Within MACE-MPA-0 (machine-learned potential), Ca3CuN2O (P4/mmm) is found to have a min. optical phonon freq. at Γ (imag. as negative) of 105.9 1/cm. Within MACE-MPA-0 (machine-learned potential), cubic LiTaCoGa (F-43m) is found to have a min. optical phonon freq. at Γ (imag. as negative) of 174.8 1/cm. Within PET-MAD-S 1.6 (machine-learned potential), tetragonal Mg2LaSnGe (I4mm) is found to have a min. optical phonon freq. at Γ (imag. as negative) of 83.17 1/cm. orthorhombic Rh5CuAl6 (Immm) was studied in SevenNet-l3i5 (machine-learned potential), where its min. optical phonon freq. at Γ (imag. as negative) equals 82.33 1/cm.